When the band of the Ru-C stretch of CH bonded to two C and Ru (one mode per cell) at the reacting site after the step O-H* + RuCp2 → O-Ru(C5H5)* + CpH on Q³ α-cristobalite SiO2(101) surface (4.9 SiOH nm⁻²) (1.6 nm² surface cell) is calculated with r2SCAN+rVV10 (remark: the product may have lower forms; less sure, as it couples to atoms that were held), the contribution of the assigned motion to the band is 70 %.